- BaCo(SeO3)2(100) surface [Pnma], SeO2-terminated, with O beneath: r2SCAN+U site-projected magnetic moment of the outermost Co atoms 2.56 μB
- Sc3Zr2Co2(001) surface [C2/m], Sc-terminated, with Co beneath: r2SCAN site-projected magnetic moment of the outermost Co atoms 0.14 μB
- BaLaMgRuO6(100) surface [I-4], terminated by 2 O, with BaLaMgRuO2 beneath: r2SCAN site-projected magnetic moment of the outermost Ru atoms 1.35 μB
- gamma2-Mn5Al8 [R3m], (11-20) surface, ending in 2 Al over Mn2Al2: r2SCAN site-projected magnetic moment of the outermost Mn atoms 3.80 μB
- CrPd5As(001) surface [P4/mmm], terminated by half a plane of As, with 2 Pd beneath: r2SCAN site-projected magnetic moment of the outermost Cr atoms 3.43 μB
- Fe8Pt [I4/mmm], (310) surface, ending in 3 Fe over Fe2Pt: r2SCAN site-projected magnetic moment of the outermost Fe atoms 3.17 μB, site-projected magnetic moment of the outermost Pt atoms 0.45 μB
- Mn2Co4GaSi [R-3m], (11-20) surface, ending in Mn2Co4GaSi over Mn2Co4GaSi: r2SCAN site-projected magnetic moment of the outermost Co atoms 1.44 μB, site-projected magnetic moment of the outermost Mn atoms 3.53 μB
- popovite (Cu5O2(AsO4)2), (111) surface plane, O-terminated, with O beneath: r2SCAN site-projected magnetic moment of the outermost Cu atoms 0.62 μB
- Cr3IrN(110) surface [Pm-3m], terminated by half a plane of Cr, with CrIrN beneath: r2SCAN site-projected magnetic moment of the outermost Cr atoms 2.58 μB
- Ni2FeO4 [Fd-3m], (110) surface, ending in half a plane of O over half a plane of Ni, half a plane of O and NiFeO2: r2SCAN site-projected magnetic moment of the outermost Ni atoms 1.39 μB, site-projected magnetic moment of the outermost Fe atoms 3.33 μB
- NiSnTeO6(10-10) surface [P-31c], terminated by NiO2 (out of NiTeO4), with TeO2 (out of NiTeO4) and Sn2O4 beneath: r2SCAN+U site-projected magnetic moment of the outermost Ni atoms 1.59 μB
- Ti2VC2(001) surface [C2/m], V-terminated, with TiC beneath: r2SCAN site-projected magnetic moment of the outermost V atoms 0.99 μB